FrGaS2 (C2/c), (001) surface, 10.9 Å film | r2SCAN | electron affinity 2.39 eV